Simulation summary

Calculations on Mg6NiRh2 (P42/mnm) with r²SCAN yield a unscreened plasma energy of free electrons of 4.65 eV, a least unscreened plasma energy over polarisations of 4.58 eV, a lowest plasmon of 13.25 eV, a plasmonic quality −ε1/ε2 at 633 nm of 0.37, a sunlight absorbed by an opaque piece of 35 % and a daylight through a 10 nm film of 34 %. With r²SCAN, we obtain for Co2VSi (Fm-3m) a unscreened plasma energy of free electrons of 3.52 eV, a lowest plasmon of 21.31 eV, a sunlight absorbed by an opaque piece of 52 %, a daylight through a 10 nm film of 21 % and a mean interband ε2 from 800 to 2500 nm of 12. With r²SCAN, we obtain for La2Au3Sb (Fmmm) a unscreened plasma energy of free electrons of 2.47 eV, a lowest plasmon of 11.58 eV, a sunlight absorbed by an opaque piece of 51 %, a daylight through a 10 nm film of 30 %, a width of hyperbolic range of 0.00 eV and a mean interband ε2 from 800 to 2500 nm of 25. With r²SCAN, we obtain for As1 P3 Zr4 (R-3m) a unscreened plasma energy of free electrons of 4.69 eV, a least unscreened plasma energy over polarisations of 3.22 eV, a lowest plasmon of 18.69 eV, a plasmonic quality −ε1/ε2 at 633 nm of 0.09, a sunlight absorbed by an opaque piece of 42 % and a daylight through a 10 nm film of 39 %. With r²SCAN, we obtain for Ca3 In12 Zn1 (P4/mmm) a unscreened plasma energy of free electrons of 5.96 eV, a least unscreened plasma energy over polarisations of 4.47 eV, a lowest plasmon of 11.43 eV, a plasmonic quality −ε1/ε2 at 633 nm of 1.9, a sunlight absorbed by an opaque piece of 15 % and a daylight through a 10 nm film of 20 %. With r²SCAN, we obtain for Co1 Cu2 Ni1 (R3m) a unscreened plasma energy of free electrons of 6.89 eV, a least unscreened plasma energy over polarisations of 6.14 eV, a lowest plasmon of 11.22 eV, a plasmonic quality −ε1/ε2 at 633 nm of 0.75, a sunlight absorbed by an opaque piece of 29 % and a daylight through a 10 nm film of 25 %. With r²SCAN, we obtain for ScHf2Zr7 (Immm) a unscreened plasma energy of free electrons of 3.06 eV, a least unscreened plasma energy over polarisations of 2.60 eV, a lowest plasmon of 8.38 eV, a plasmonic quality −ε1/ε2 at 633 nm of 0.04, a sunlight absorbed by an opaque piece of 40 % and a daylight through a 10 nm film of 21 %. Calculations on Zr4RhCu (Cmmm) with r²SCAN yield a unscreened plasma energy of free electrons of 3.54 eV, a least unscreened plasma energy over polarisations of 3.28 eV, a lowest plasmon of 14.93 eV, a plasmonic quality −ε1/ε2 at 633 nm of 0.17, a sunlight absorbed by an opaque piece of 37 % and a daylight through a 10 nm film of 18 %. Calculations on Ga3 Ti2 Zn1 (Cmmm) with r²SCAN yield a unscreened plasma energy of free electrons of 4.46 eV, a least unscreened plasma energy over polarisations of 3.77 eV, a lowest plasmon of 15.77 eV, a sunlight absorbed by an opaque piece of 46 %, a daylight through a 10 nm film of 23 % and a width of hyperbolic range of 0.00 eV. With r²SCAN, we obtain for La1 S5 Y4 (Immm) a unscreened plasma energy of free electrons of 6.11 eV, a least unscreened plasma energy over polarisations of 5.94 eV, a lowest plasmon of 2.97 eV, a width of clear window above plasmon of 0.00 eV, a plasmonic quality −ε1/ε2 at 633 nm of 3.0 and a sunlight absorbed by an opaque piece of 25 %. With r²SCAN, we obtain for Ca1 In3 Sn1 (Cmcm) a unscreened plasma energy of free electrons of 4.63 eV, a least unscreened plasma energy over polarisations of 3.17 eV, a lowest plasmon of 11.61 eV, a plasmonic quality −ε1/ε2 at 633 nm of 0.39, a sunlight absorbed by an opaque piece of 28 % and a daylight through a 10 nm film of 14 %. Calculations on Al3 Cu2 Fe1 Ti3 (P-62m) with r²SCAN yield a unscreened plasma energy of free electrons of 2.77 eV, a least unscreened plasma energy over polarisations of 2.46 eV, a lowest plasmon of 16.11 eV, a plasmonic quality −ε1/ε2 at 633 nm of 0.12, a sunlight absorbed by an opaque piece of 43 % and a daylight through a 10 nm film of 22 %. With r²SCAN, we obtain for Rh7 Sr3 Zn2 (R-3m) a unscreened plasma energy of free electrons of 3.11 eV, a least unscreened plasma energy over polarisations of 1.85 eV, a lowest plasmon of 21.69 eV, a plasmonic quality −ε1/ε2 at 633 nm of 0.52, a sunlight absorbed by an opaque piece of 33 % and a daylight through a 10 nm film of 22 %. Calculations on Sc2C (Fd-3m) with r²SCAN yield a unscreened plasma energy of free electrons of 1.34 eV, a lowest plasmon of 12.73 eV, a sunlight absorbed by an opaque piece of 59 %, a daylight through a 10 nm film of 39 % and a mean interband ε2 from 800 to 2500 nm of 15. Calculations on Al4 Au4 La1 (P42/nmc) with r²SCAN yield a unscreened plasma energy of free electrons of 4.45 eV, a least unscreened plasma energy over polarisations of 3.52 eV, a lowest plasmon of 12.62 eV, a plasmonic quality −ε1/ε2 at 633 nm of 0.26, a sunlight absorbed by an opaque piece of 36 % and a daylight through a 10 nm film of 22 %. With r²SCAN, we obtain for Ga2 In1 La1 Pd2 (P-3m1) a unscreened plasma energy of free electrons of 5.09 eV, a least unscreened plasma energy over polarisations of 3.77 eV, a lowest plasmon of 12.66 eV, a plasmonic quality −ε1/ε2 at 633 nm of 0.19, a sunlight absorbed by an opaque piece of 40 % and a daylight through a 10 nm film of 34 %. Calculations on S1 Si2 Te1 Zr2 (P4mm) with r²SCAN yield a unscreened plasma energy of free electrons of 2.36 eV, a least unscreened plasma energy over polarisations of 0.54 eV, a lowest plasmon of 18.67 eV, a sunlight absorbed by an opaque piece of 54 %, a daylight through a 10 nm film of 34 % and a width of hyperbolic range of 0.00 eV. With r²SCAN, we obtain for La2Au3Ga2 (Cmcm) a unscreened plasma energy of free electrons of 3.25 eV, a least unscreened plasma energy over polarisations of 2.84 eV, a lowest plasmon of 12.79 eV, a plasmonic quality −ε1/ε2 at 633 nm of 0.17, a sunlight absorbed by an opaque piece of 41 % and a daylight through a 10 nm film of 26 %. With r²SCAN, we obtain for Mo1 Nb4 Ru3 (Pmmm) a unscreened plasma energy of free electrons of 4.59 eV, a least unscreened plasma energy over polarisations of 3.62 eV, a lowest plasmon of 10.59 eV, a sunlight absorbed by an opaque piece of 37 %, a daylight through a 10 nm film of 10 % and a width of hyperbolic range of 0.00 eV. Calculations on Hg3CdH4 (Immm) with r2SCAN+rVV10 yield a unscreened plasma energy of free electrons of 3.49 eV, a least unscreened plasma energy over polarisations of 0.35 eV, a lowest plasmon of 5.73 eV, a sunlight absorbed by an opaque piece of 53 %, a daylight through a 10 nm film of 46 % and a width of hyperbolic range of 0.90 eV. With r²SCAN, we obtain for Ni4 Pt4 Rh1 (I4/mmm) a unscreened plasma energy of free electrons of 5.69 eV, a plasmonic quality −ε1/ε2 at 633 nm of 0.59, a sunlight absorbed by an opaque piece of 26 %, a daylight through a 10 nm film of 17 %, a width of hyperbolic range of 0.00 eV and a mean interband ε2 from 800 to 2500 nm of 58. Calculations on As1 C2 S3 Sc6 (C2/m) with r²SCAN yield a unscreened plasma energy of free electrons of 3.17 eV, a least unscreened plasma energy over polarisations of 2.78 eV, a lowest plasmon of 1.00 eV, a width of clear window above plasmon of 0.09 eV, a sunlight absorbed by an opaque piece of 65 % and a daylight through a 10 nm film of 38 %. Calculations on ZrCu6Al6 (Immm) with r²SCAN yield a unscreened plasma energy of free electrons of 5.03 eV, a least unscreened plasma energy over polarisations of 4.60 eV, a lowest plasmon of 16.41 eV, a plasmonic quality −ε1/ε2 at 633 nm of 0.05, a sunlight absorbed by an opaque piece of 39 % and a daylight through a 10 nm film of 22 %. With r²SCAN, we obtain for HfTaW (Imma) a unscreened plasma energy of free electrons of 4.46 eV, a least unscreened plasma energy over polarisations of 4.12 eV, a sunlight absorbed by an opaque piece of 40 %, a daylight through a 10 nm film of 14 % and a mean interband ε2 from 800 to 2500 nm of 36. Calculations on Ca2 Ge4 Pt3 Zr1 (P-4m2) with r²SCAN yield a unscreened plasma energy of free electrons of 3.61 eV, a least unscreened plasma energy over polarisations of 1.84 eV, a lowest plasmon of 15.06 eV, a sunlight absorbed by an opaque piece of 44 %, a daylight through a 10 nm film of 26 % and a width of hyperbolic range of 0.00 eV. Calculations on N2 Pb1 Th2 (I4/mmm) with r²SCAN yield a unscreened plasma energy of free electrons of 2.61 eV, a least unscreened plasma energy over polarisations of 1.20 eV, a lowest plasmon of 1.80 eV, a width of clear window above plasmon of 0.00 eV, a sunlight absorbed by an opaque piece of 55 % and a daylight through a 10 nm film of 66 %. With r²SCAN, we obtain for Mg1 N6 Zr5 (C2/m) a unscreened plasma energy of free electrons of 5.71 eV, a least unscreened plasma energy over polarisations of 4.72 eV, a lowest plasmon of 2.73 eV, a width of clear window above plasmon of 0.04 eV, a plasmonic quality −ε1/ε2 at 633 nm of 2.7 and a sunlight absorbed by an opaque piece of 30 %. With r²SCAN, we obtain for Hf1 Ta1 W14 (Cmmm) a unscreened plasma energy of free electrons of 6.12 eV, a plasmonic quality −ε1/ε2 at 633 nm of 0.07, a sunlight absorbed by an opaque piece of 37 %, a daylight through a 10 nm film of 20 %, a width of hyperbolic range of 0.00 eV and a mean interband ε2 from 800 to 2500 nm of 34. With r²SCAN, we obtain for Ni4ZnAl3 (P4/mmm) a unscreened plasma energy of free electrons of 6.48 eV, a least unscreened plasma energy over polarisations of 5.99 eV, a lowest plasmon of 17.80 eV, a plasmonic quality −ε1/ε2 at 633 nm of 0.31, a sunlight absorbed by an opaque piece of 37 % and a daylight through a 10 nm film of 44 %. Calculations on Cr1 Nb1 (Pm-3m) with r²SCAN yield a unscreened plasma energy of free electrons of 6.99 eV, a lowest plasmon of 11.13 eV, a sunlight absorbed by an opaque piece of 40 %, a daylight through a 10 nm film of 13 % and a mean interband ε2 from 800 to 2500 nm of 10. Calculations on Nb10Ge6B (P-31m) with r²SCAN yield a unscreened plasma energy of free electrons of 3.13 eV, a least unscreened plasma energy over polarisations of 3.05 eV, a lowest plasmon of 20.16 eV, a plasmonic quality −ε1/ε2 at 633 nm of 0.05, a sunlight absorbed by an opaque piece of 43 % and a daylight through a 10 nm film of 24 %. Calculations on HfAuZn3 (Pnma) with r²SCAN yield a unscreened plasma energy of free electrons of 3.55 eV, a least unscreened plasma energy over polarisations of 2.73 eV, a lowest plasmon of 12.67 eV, a plasmonic quality −ε1/ε2 at 633 nm of 0.07, a sunlight absorbed by an opaque piece of 38 % and a daylight through a 10 nm film of 18 %.